Formula & System & Method & Remark & Result \\
\hline
BN & N primary knock-on atom (PKA), h-BN structure, bonded to 3 B, 192-atom cell, 0 K, r2SCAN+rVV10 lattice parameters, PKA direction [-0.1 -0.52 0.62 1] in four-index notation, 77° off-bond, 1.2 Å impact parameter on the B atom 3.0 Å ahead, individual trajectory, recoil energy 24.8 eV & r²SCAN molecular dynamics & - & ΔE$_{pot}$ at 2.43 fs (relative to the pristine crystal) 1.30 eV; ΔE$_{pot}$ at 3.66 fs (relative to the pristine crystal) 2.64 eV; ΔE$_{pot}$ at 5.54 fs (relative to the pristine crystal) 5.17 eV; ΔE$_{pot}$ at 8.2 fs (relative to the pristine crystal) 8.84 eV; ΔE$_{pot}$ at 11.98 fs (relative to the pristine crystal) 12.92 eV; ΔE$_{pot}$ at 17.67 fs (relative to the pristine crystal) 17.00 eV \\
Si$_2$N$_2$O & Si primary knock-on atom (PKA), sinoite structure, c < b < a, PKA bonded to 3 N and 1 O, 200-atom cell, 0 K, recoil along [0.4 -1 0.14], 32° from the nearest bond direction, impact parameter 0.5 Å to the Si atom 3.0 Å ahead, single trajectory at E$_{PKA}$ = 56.3 eV & RPBE on r²SCAN geometries & not checked against measurements & max. PE over trajectory frames (perfect lattice taken as zero) 40.60 eV \\